Compound & Symmetry & Functional & Result \\
\hline
Mg$_3$Ir$_2$Si$_3$ & Pnma & DFT-r2SCAN & resistivity × MFP, worst axis 60.5 ×10⁻¹⁶ Ω m² \\
Y$_2$Pd$_2$In & C2/c & DFT-r2SCAN & resistivity × MFP, worst axis 30.6 ×10⁻¹⁶ Ω m² \\
Mg6Pt5Cu & P2/m & DFT-r2SCAN & resistivity × MFP, worst axis 18.4 ×10⁻¹⁶ Ω m² \\
Zr$_3$TaRu$_4$ & R$\bar{3}$m & DFT-r2SCAN & resistivity × MFP, worst axis 14.6 ×10⁻¹⁶ Ω m² \\
orthorhombic Y4AuTe3 & Cmmm & r2SCAN+rVV10 & resistivity × MFP, worst axis 35.3 ×10⁻¹⁶ Ω m² \\
LaIrSiH & P4/nmm & DFT-r2SCAN & resistivity × MFP, worst axis 23.6 ×10⁻¹⁶ Ω m² \\
ScZr$_3$Fe & Pnma & DFT-r2SCAN & resistivity × MFP, worst axis 41.7 ×10⁻¹⁶ Ω m² \\
La3Cu2Ag2 & C2/m & DFT-r2SCAN & resistivity × MFP, worst axis 30.9 ×10⁻¹⁶ Ω m² \\
Sc$_2$MgAl & P4/mmm & DFT-r2SCAN & resistivity × MFP, worst axis 14.0 ×10⁻¹⁶ Ω m² \\
Y$_3$Ag$_8$ & C2/m & DFT-r2SCAN & resistivity × MFP, worst axis 27.0 ×10⁻¹⁶ Ω m² \\
titanium monosulfide & Pnma & DFT-r2SCAN & resistivity × MFP, worst axis 38.9 ×10⁻¹⁶ Ω m² \\
Zr5O2N & C2/c & DFT-r2SCAN & resistivity × MFP, worst axis 54.8 ×10⁻¹⁶ Ω m² \\
NbVSn & I4mm & DFT-r2SCAN & resistivity × MFP, worst axis 20.7 ×10⁻¹⁶ Ω m²; current spin polarization 21 % \\
Mg$_3$CuGa$_3$Ge$_2$ & P$\bar{6}$2m & DFT-r2SCAN & resistivity × MFP, worst axis 17.8 ×10⁻¹⁶ Ω m² \\
ordered CuTe$_{0.5}$S$_{0.5}$ & P$\bar{4}$m2 & DFT-r2SCAN & resistivity × MFP, worst axis 24.6 ×10⁻¹⁶ Ω m² \\
BaPdSn$_2$Si & I4mm & DFT-r2SCAN & resistivity × MFP, worst axis 23.4 ×10⁻¹⁶ Ω m² \\